Computed values

Formula  Case  Theory  Remark  Nuclear quadrupole coupling constant C_Q of ¹⁷O [MHz]
glassy InGaZnO$_{4}$  O atom (bonded to 1 In, 1 Ga and 2 Zn at 1.84 to 2.14 Å), quenched structure 6, no defects  HSE06 on r2SCAN geometries  such values missed their lab check; a learned potential made the glass; the sign means little, as η is near 1  2.52